We ran PBEsol on HSE06 geometries on Tc on Mg's site in MgO (Fm-3m) (charge +1, spin 1, about D4h symmetry) and found that its net unpaired spin on all magnesium atoms combined is 0.03 electrons, its net unpaired spin on all oxygen atoms combined is 0.43 electrons and its net unpaired spin on all technetium atoms combined is 1.54 electrons.